r2SCAN+rVV10 predicts that Rb2GeTeO6 [R3, No. 146] has a mass density of 5.10 g cm⁻³, an energy above the convex hull of competing phases of 23 meV atom⁻¹ and a cohesion energy of 4.20 eV per atom.
r2SCAN predicts that the (001) surface of Cs12BiHg12Sb11Se36 [Cm] has a surface energy σ of 0.22 J m⁻².
the study of doping limits (r2SCAN+rVV10, against HSE06's band edges) predicts that Cd4SiSe6 [Cc, No. 9] has an n-type doping limit below the CBM of -0.31 eV and a p-type pinning level E_pin − E_VBM of 0.35 eV.
r2SCAN+rVV10 predicts that CaKAsO4 [R-3, No. 148] has a mean atomic volume of 17.4 A^3/atom.